First-principles data

tetragonal HfCu2 (I4/mmm, #139) was studied in HSE (remark: doubtful: it includes the strain energy of another functional's geometry), where its ΔE_f equals -0.09 eV per atom.
monoclinic SrN3Cl (P21/m, #11) was studied in PBEsol+D3(BJ), where its V/N equals 16.0 Å3/atom.
Within PBEsol+D3(BJ), monoclinic Sr4GeTeI2 (P2/m, #10) (+3% axial strain along [100] at fixed cross-section) is found to have an E(ε) − E(0) of 4.311 meV/atom and a uniaxial stress (+ tensile, − compressive) of 1.460 GPa.
Within GGA-PBEsol, tetragonal K2RuClBr5 (I4mm, #107) is found to have a D(E) averaged from about 0.2 eV below to about 0.2 eV above E_F of 0.562 states/eV per atom, a spin polarisation near the Fermi level of -99.21 % and a largest local magnetic moment (spin contribution) of 1.284 Bohr magnetons.
rhombohedral HgGa2Se2 (R-3m, #166) was studied in r²SCAN, where its V/N equals 27.6 Å3/atom.
Within GGA-PBEsol, cubic SrSiF6 (Fm-3m, #225) is found to have a Poisson's ratio from the Hill-averaged bulk and shear moduli of 0.331.
Within SCAN, rhombohedral ordered Na0.5Cs0.5CaCl3 (R3, #146) (remark: doubtful: it includes the strain energy of another functional's geometry) is found to have a ΔE_f of -2.51 eV per atom.
hexagonal TiZnGa (P-6m2, #187) was studied in SevenNet-l3i5 (machine-learned potential) (remark: without LO-TO splitting), where its highest Γ-point phonon frequency equals 260 1/cm.